compound, case, theory, length of the shortest adsorbate-to-surface C-Zr bond [Å], length of the shortest adsorbate-to-surface Ga-O bond [Å], largest adsorption-induced change in Ga-C bond length [Å]
GaEt3 adsorbed on bare monoclinic ZrO2(-111), "coverage 0.75 per nm², intact", r2SCAN+rVV10, 2.86, 1.95, 0.091